DFT results

- pristine TiN(100) compared to amorphous Si₃N₄ bearing NH₂ (4.3 nm⁻²) and NH (4.3 nm⁻²), initial uptake of RuO4 after the inhibitor thiophene (100 Pa; a full layer wherever it stays), under 10 Pa of precursor: transition-state theory on rev-vdW-DF2//r²SCAN+rVV10 (no better than guessing on published processes) (remark: this method missed its lab check on sticking probabilities; first steps on ideal surfaces, not a film's selectivity; one patch of a glass that a learned potential made; the limits are for a further step that takes 1 s or no time; the slab has a lower form; this approach missed its lab check on selectivity) lower-bound log₁₀ uptake-rate ratio, TiN(100)/Si₃N₄, at 350 °C 7.8, upper limit of log10 of the uptake rate on TiN(100) over that on Si₃N₄ at 350 °C 10.1